Calculated properties

Q: What does HSE06 give for tetragonal NbZnIn2 (P4/mmm) (remark: without LO-TO splitting)?
A: The top optical phonon is 201 cm-1.

Task: estimate the rSCAN result for orthorhombic BeHgCdS3 (Imm2) (remark: doubtful: it includes the strain energy of another functional's geometry).
Answer: energy of formation -0.66 eV/atom

Task: estimate the WC result for trigonal Ga3PAsSb (P3m1).
Answer: calculated band gap 0.00 eV

Q: What does PET-MAD-S 1.6+D3(BJ) (machine-learned potential) give for rhombohedral InAl3Sb4 (R3m)?
A: The mean lattice thermal conductivity at 300 K is 14.61 W/(m K), the lattice thermal conductivity across the c axis at 300 K is 17.73 W/(m K), the lattice thermal conductivity along the c axis at 300 K is 8.377 W/(m K) and the mean lattice thermal conductivity at 300 K with a single isotope of each element is 14.79 W/(m K).